1. organosilicate glass (SiCOH) with one methyl group to three Si (modelled as Si30C10O55H30), reaction Si-CH3 + CH3OH → Si-OCH3 + CH4 of one molecule with one Si-CH3 bond, at one 1.83 Å bond picked as typical, with the attacked Si bonded to O at 1.61, O at 1.62, O at 1.64 and C at 1.83 Å, and the leaving C to 3 H and 1 Si at angles of 110°, 111° and 112° to the bond: r2SCAN+rVV10 (remark: not checked against measurements; the glass is a bond-switching model) energy of the molecule beside the bond before it reacts (relative to the free gas and the empty glass) -0.24 eV
2. amorphous indium zinc oxide with an atomic In:Zn ratio of 1:2, Zn atom (neighbours O at 1.94, 1.97 and 1.98 Å; H at 1.66 Å; nearest metal Zn at 2.86 Å; 1.66 Å from the defect) at an O vacancy holding one H (charge -1; as H on metal; the missing O was bonded to 2 In and 2 Zn; nearest metals Zn at 1.9 Å, In at 2.1 Å, Zn at 2.4 Å, In at 2.5 Å and Zn at 2.9 Å): LAK ΔSCF on r2SCAN geometries (remark: not checked against measurements; a learned potential made the glass; it may ionize in a larger cell; metals trap two of the electrons, and in HSE06 such forms are almost never as stable as charge +1; includes a lasting rearrangement of the glass; without the cell's charged background, about 0.2 eV higher per unit of positive charge) core-level Zn 2p binding-energy shift (relative to its element's mean in the defect-free film) 0.25 eV
3. Ir (No. 225), cleavage through a sheet of Si on Ir sites in the (111) plane, 3.91 Si atoms/nm² (1 per 4 primitive in-plane cells), charge-neutral supercell, cleavage plane between atomic layers 2.22 Å apart, Si in the crystal prior to cleavage: DFT (r2SCAN) Bader charge of Si 1.03 e, shortest Si-Ir distance 2.689 Å, expansion normal to the sheet -0.02 Å
4. InGaZnO4 (amorphous, quench rate = 270 K/ps), O atom (neighbours Ga at 1.83 Å (which has 4 O), Zn at 1.93 Å (4 O), In at 2.14 Å (4 O); 2.96 Å from the defect) at an O vacancy holding one H (charge 0; as H on metal; the missing O was bonded to 2 In and 2 Zn; nearest metals Zn at 1.7 Å, Zn at 1.8 Å, Ga at 2.7 Å, In at 2.7 Å and Ga at 3.3 Å): DFT (r2SCAN) (remark: a learned potential made the glass; it may ionize in a larger cell; this form is never the stable one in HSE06) net s spin on the atom (in its PAW sphere) 0.013 electrons, net p spin on the atom (in its PAW sphere) 0.086 electrons
5. the gas-phase protolysis NbCl5 + CH3SH → Nb(CH3S)Cl4 + HCl: PBE0-D3(BJ)//ωB97X-D3(BJ) (remark: the same calculation in ωB97M-V missed its lab check on activation energies; the saddle lies below the separated products) activation enthalpy at 298 K (from separated reactants, singlet path) 0.5 kJ/mol
6. amorphous indium zinc oxide with an atomic In:Zn ratio of 2:1, In atom (bonded to 5 O; to 6 O without the defect; 3.44 Å from the defect) at interstitial H (charge +1; as a hydroxyl; nearest metals Zn at 2.4 Å, In at 2.6 Å, Zn at 2.8 Å, In at 2.9 Å and In at 2.9 Å): LAK on r2SCAN geometries (remark: such values missed their lab check, which had only other elements; a learned potential made the glass) quadrupole coupling C_Q of ¹¹⁵In -195 MHz
7. protonolysis reaction TaBr5(g) + H2O2(g) → Ta(OOH)Br4(g) + HBr(g): PW6B95-D3(BJ)//ωB97X-D3(BJ) (remark: the same calculation in ωB97M-V missed its lab check on transition metals' reaction enthalpies) reaction enthalpy at 298 K -18.2 kJ/mol
8. clean (0001)-oriented α-Al2O3 slab, ligand transfer O* + Hacnac → O-H* + acnac* (acnac = 4-iminopent-2-en-2-olate), which hands acnac to a top Al atom (originally bonded to 3 O), periodic surface cell, 1.37 nm² in area: r2SCAN+rVV10 (remark: not checked against measurements) activation barrier (from the adsorbed state) 0.42 eV, transition-state energy (relative to the separated reactants) -2.13 eV, reverse barrier 0.80 eV
9. wet-etch reaction in which aqueous F⁻ breaks the Si-Si bond of silicon modeled as a Si(SiH3)(OH)2-SiH3 cluster, no added explicit waters, c(etchant) = 1 mol dm⁻³, via an associative pathway: DLPNO-CCSD(T)/CBS//B3LYP-D4 plus ωB97M-V/SMD solvation (remark: this method missed its lab check; the change with temperature is unreliable; with so few waters the barrier may be far off) log10 of the Eyring rate per bond in s⁻¹ (80 °C, 1 mol/L of etchant) 9.9
10. Rh(acac)(CO)2 coadsorbed with preadsorbed Zn (15.9 per nm²) on Rh(111), 1.57 nm² cell, acac: acetylacetonate: rev-vdW-DF2 (remark: this method missed its lab check on clean surfaces; it binds differently on the clean surface) change in adsorption energy from the clean surface (positive if weaker) 2.41 eV
11. baddeleyite-type HfO2, Sc_Hf-N_O pair, global-minimum configuration found for each charge state: DFT (r2SCAN) (remark: the pair may not be bound; not checked against measurements) lowest principal value of the elastic dipole (positive if it expands the crystal) (charge -2, Fermi level at the valence band top) 1.2 eV, middle principal value of the elastic dipole (positive if it expands the crystal) (charge -2, Fermi level at the valence band top) 3.2 eV, highest principal value of the elastic dipole (positive if it expands the crystal) (charge -2, Fermi level at the valence band top) 11.3 eV
12. non-polar orthorhombic (Pbcn) HfO2 with Sr on 6.25% of the cation sites and Mo on 6.25% of the cation sites, stress-free, one quasi-random Hf28Sr2Mo2O64 cell: DFT-PBEsol (remark: not checked against measurements) calculated band gap (counting any defect levels) 2.31 eV
13. bare CaO(100), reaction Ca* + 2 HCl(g) + 2 CO(g) → Ca vacancy holding 2 H + CaCl2(CO)2(g) at a top Ca atom (originally bonded to 5 O), 1.37 nm² cell: r2SCAN+rVV10 (remark: not checked against measurements) overall reaction energy per atom removed -0.70 eV
14. a-InGaZnO (In:Ga:Zn = 5:1:3), O atom (bonded to 2 In and 1 Zn; to 2 In and 2 Zn without the defect; 2.33 Å from the defect) at an O vacancy holding one H (charge -1; as H on metal; the missing O was bonded to 4 In; nearest metals In at 1.7 Å, In at 1.8 Å, In at 2.2 Å, In at 2.4 Å and Zn at 3.2 Å): DFT (r2SCAN) (remark: not checked against measurements; a learned potential made the glass; it may ionize in a larger cell; metals trap two of the electrons, and in HSE06 such forms are almost never as stable as charge +1; without the cell's charged background, about 0.2 eV higher per unit of positive charge; with the core hole its sign may differ) initial-state O 1s binding-energy shift (relative to its element's mean in the defect-free film) -0.29 eV, initial-state O 1s binding-energy shift (relative to the same atom without the defect) -0.29 eV
15. Si2CN4 (No. 41), point defect Ru_i: hybrid DFT (HSE06) (remark: a lower state may be missing; less sure for a partly filled d or f shell; the host's gap may be too narrow; this method missed its lab check) transition level above valence band (+2/+1) 1.68 eV, transition level below conduction band (+2/+1) 4.10 eV, transition level above valence band (+1/0) 2.54 eV, transition level below conduction band (+1/0) 3.25 eV
16. a-InGaZnO (In:Ga:Zn = 1:4:1), Ga atom (with a share of the trapped electrons; neighbours O at 1.91, 1.93, 1.93 and 2.32 Å; nearest metal Ga at 2.59 Å; 1.78 Å from the defect) at an O vacancy (charge 0; the missing O was bonded to 3 Ga and 1 Zn; nearest metals Ga at 1.4 Å, Ga at 1.8 Å, Ga at 2.4 Å, Zn at 2.5 Å and Ga at 3.7 Å): HSE06 on r2SCAN geometries (remark: such values missed their lab check; a learned potential made the glass; the sign means little, as η is near 1) quadrupole coupling C_Q of ⁷¹Ga 19.8 MHz, field-gradient asymmetry η 0.94